Computed values

r2SCAN+U gives cubic Sr3V2Si3O12 (space group Ia-3d, #230) a mass per unit volume of 4.49 g/cm3 and a decomposition energy (negative if stable) of 28 meV/atom.
r2SCAN+rVV10 predicts that orthorhombic NaLi3TiTeSe3 (space group Pnma, #62) (NM calculation) has a mass per unit volume of 3.38 g/cm3 and a cohesion energy of 3.65 eV per atom.
r2SCAN+rVV10 predicts that BiB2Se4 (space group P4/nnc) has a mass per unit volume of 5.83 g/cm3, a decomposition energy (negative if stable) of 41 meV/atom and a cohesion energy of 3.96 eV per atom.
r²SCAN gives hexagonal K2MgSn (space group P63/m, #176) a mass per unit volume of 2.30 g/cm3, a decomposition energy (negative if stable) of 167 meV/atom, a cohesion energy of 1.74 eV per atom and a DOS(EF) of 0.54 per eV per atom.
r²SCAN predicts that Mg6Pt5Zn (space group P2/m) has a mass per unit volume of 10.47 g/cm3, a decomposition energy (negative if stable) of 23 meV/atom, a cohesion energy of 4.14 eV per atom and a DOS(EF) of 0.27 per eV per atom.
r²SCAN predicts that orthorhombic Ti2GeO6 (space group Pbcn, #60) has a mass per unit volume of 4.95 g/cm3, a decomposition energy (negative if stable) of 22 meV/atom and a cohesion energy of 6.17 eV per atom.
r²SCAN gives rhombohedral KTaN2 (space group R-3m, #166) a mass per unit volume of 7.53 g/cm3, a decomposition energy (negative if stable) of 102 meV/atom and a cohesion energy of 5.61 eV per atom.
r²SCAN gives CsYO2 (space group P63/mmc) a mass per unit volume of 5.70 g/cm3, a decomposition energy (negative if stable) of -41 meV/atom and a cohesion energy of 5.50 eV per atom.
r²SCAN predicts that BaSrWO5 (space group Pnma) has a mass per unit volume of 7.04 g/cm3, a decomposition energy (negative if stable) of 6 meV/atom and a cohesion energy of 6.20 eV per atom.
r²SCAN predicts that orthorhombic Sc3B2C3 (space group Cmmm, #65) has a mass per unit volume of 3.49 g/cm3, a decomposition energy (negative if stable) of 175 meV/atom, a cohesion energy of 6.44 eV per atom and a DOS(EF) of 0.23 per eV per atom.
r2SCAN+rVV10 gives RaAgBiTe3 (space group Cmcm) a mass per unit volume of 7.61 g/cm3, a decomposition energy (negative if stable) of -13 meV/atom and a cohesion energy of 3.31 eV per atom.
r²SCAN predicts that Cs2Sc3O2N2 (space group P21/m) has a mass per unit volume of 2.72 g/cm3, a decomposition energy (negative if stable) of 30 meV/atom, a cohesion energy of 5.43 eV per atom and a DOS(EF) of 0.20 per eV per atom.